Simulation summary

Q: What does DFT-PBEsol give for the trigonal Cs2I6Th (0001) surface [P-3m1] (6.8 Å film)?
A: The surface energy γ is 0.04 J/m2.

Q: What does MACE-MPA-0 (machine-learned potential) give for the rhombohedral AgAl7 (11-20) surface [R-3m] (4.3 Å film)?
A: The surface energy γ is 0.89 J/m2.